First-principles data

| crystal | space group | case | method | remark | ¹⁴N HFC principal value Aii (lowest in magnitude) [MHz] | principal component of A(¹⁴N) with the second-largest magnitude [MHz] | ¹⁴N hyperfine A-tensor eigenvalue with the largest absolute value [MHz] | core contribution to A_iso(¹⁴N) [MHz] |
|---|---|---|---|---|---|---|---|---|
| wurtzite aluminum nitride | P6_3mc, hexagonal | C–vacancy defect pair (C_N–Vac_Al), charge -1, spin 1/2, about Cs symmetry, nucleus: N with 3 Al at 1.80 to 1.83 Å, 3.44 Å from the atom with the most spin, mean of 2 alike | HSE | this charge is never the stable one | 1.39 | 1.63 | 11.0 | -3.18 |
| wurtzite gallium nitride | - | vacancy–F defect pair (Vac_Ga–F_i), charge -1, spin 1/2, about C1 symmetry, nucleus: N with 4 Ga at 1.94 to 1.96 Å, 2.93 Å from the atom with the most spin | HSE | - | 2.73 | 2.74 | 8.39 | -1.74 |
| β-silicon nitride | - | Si vacancy defect, charge 0, spin 1, about Cs symmetry, nucleus: N with 1 N at 1.50 Å and 2 Si at 1.73 to 1.77 Å, part of the defect, 3.86 Å from the atom with the most spin | HSE | - | -0.06 | -0.24 | -0.26 | 0.00 |
| sinoite (disilicon dinitride oxide) | - | Fe incorporated on the Si sublattice, charge -1, spin 5/2, about C1 symmetry, nucleus: N with 2 Si at 1.67 to 1.68 Å and 1 Fe at 1.90 Å, 1.9 Å from the atom with the most spin | HSE | - | 3.58 | 5.12 | 6.79 | -1.35 |